DFT results

Task: estimate the HSE06 result for the F–S complex (FO–SO) in monoclinic HfO2 (charge 0, spin 1/2, on the O site with 3 Hf at a mean 2.08 Å and the O site with 3 Hf at a mean 2.08 Å, about C1 symmetry, nucleus: Hf with 7 O at 2.04 to 2.27 Å, 5.61 Å from the atom with the most spin) (remark: hardly checked against measurements for such a metal; this charge is never the stable one; the orbital term is left out, and may be large; the isotropic part lacks core polarization).
Answer: ¹⁷⁷Hf principal hyperfine coupling constant (smallest in magnitude) 9.49 MHz, ¹⁷⁷Hf principal hyperfine coupling constant (middle by magnitude) 10.2 MHz and principal component of A(¹⁷⁷Hf) with the largest absolute value 10.4 MHz